Calculated properties

Crystal & Case & Functional & Remark & Saddle-point energy relative to the isolated reactants [eV] & Activation barrier from the adsorbed state [eV] \\
\hline
amorphous SiO₂ with 4.1 OH/nm² & reaction O-[C6H15Si]* + Hf(NMe2)4 → O-Hf(NMe2)3* + [C6H15Si]NMe2 (Hf(NMe2)4 = tetrakis(dimethylamido)hafnium) at a full inhibitor layer of butyl(dimethylamino)dimethylsilane (bound by SiMe2(nBu)(NMe2) + H* → SiC6H15* + C2H7N; 2.1 per nm²), less one molecule per cell,, 1.45 nm² surface unit cell & r²SCAN+rVV10 & not checked against measurements; an unconfirmed saddle; one patch of a glass that a learned potential made; the slab has a lower form & 0.78 & 1.90 \\